According to rVV10, a two-dimensional crystal of CdI2-type magnesium iodide (P-3m1, trigonal) (N = 3 layers) has a cleavage energy E_cl of 0.26 J m⁻².
According to SevenNet-0+D3(BJ) (machine-learned potential), a two-dimensional crystal of ordered In0.5Ga0.5Se (R3m, rhombohedral) (N = 2 layers) has a cleavage energy E_cl of 0.30 J m⁻².